First-principles data

Cd₄MgS₅ in I4̄m2, #119, (100) face, 8.2 Å thick
functional: rSCAN
electron affinity χ: 4.06 eV

Co₆MoTi in P4/mmm, #123, Fe incorporated on the Co sublattice (next to 8 Co, 2 Mo and 2 Ti), substituted fraction x = 1/24
functional: PET-OMat-S (machine-learned potential)
energy of substitution: 0.21 eV

B₂FeW₂ in P4/mbm, #127
functional: SevenNet-l3i5 (machine-learned potential)
mean atomic volume: 10.5 Å3/atom

BaGa₃In₄ in P4/mmm, #123, Sr incorporated on the Ba sublattice, substituted fraction x = 1/4
functional: PBEsol
energy of substitution: 0.48 eV

Zr3Cu4Al2 in C2/m
functional: MGGAC
N(E) within ~0.2 eV of EF: 0.708 states/eV per atom

TaNbO5 in P21/m, N substituting for O (next to 3 Nb), 10% N
functional: LDA
remark: doubtful
total spin magnetic moment of the cell: 0.451 μB

As₄BGa₄Sb in R3m, #160, neutral As monovacancy (site 1 of 4), 40-atom host supercell
functional: LDA
remark: doubtful
total spin magnetic moment of the cell: 0.000 μB
largest atomic spin magnetic moment: 0.000 μB

HfTi2In in P4/mmm, neutral Hf-on-In antisite, 32-atom cell, from the pure elements
functional: r2SCAN
defect formation energy: 1.09 eV

MgPb₃S₄ in R3̄m, #166, (112̄0) face, 8.1 Å thick
functional: HISS
computed minimum direct band gap: 2.671 eV

In₆MgSn₂ in P3̄m1, #164, (101̄0) face, 9.0 Å thick
functional: r2SCAN
remark: doubtful
N(E) within ~0.2 eV of EF: 0.329 states/eV per atom

IrY₈Zn₂ in C2/m, #12, (100) face, 8.4 Å thick
functional: PET-OMat-S (machine-learned potential)
specific surface energy: 0.99 J/m^2

Ru₃Ti₂Zr in P4/mmm, #123, (110) face, 6.6 Å thick
functional: r2SCAN
N(E) within ~0.2 eV of EF: 0.726 states/eV per atom

PdPtZn₄, slab cut parallel to the (100) plane, thickness: approx. 8 Å, indexing: ordered cell, substitution: Mg for outermost Zn
functional: r2SCAN
N(E) within ~0.2 eV of EF: 0.288 states/eV per atom

La₁₃Zn₂ in P1̄, #2, neutral La self-interstitial, 30-atom host supercell
functional: r²SCAN+D4
N(E) within ~0.4 eV of EF: 1.232 states/eV per atom

Cl₄ORe in I4, #79, neutral Cl monovacancy, 30-atom host supercell
functional: r²SCAN+rVV10
mean radial shift ⟨Δr⟩ of the defect's first neighbours (negative if inward): 0.229 Å
maximum host-atom displacement: 0.238 Å

O₄SrW in P2/c, #13
functional: r2SCAN
heat of formation: -2.83 eV per atom
experiment: O4SrW (I41/a): formation enthalpy = -398.3 kcal/mol (298 K)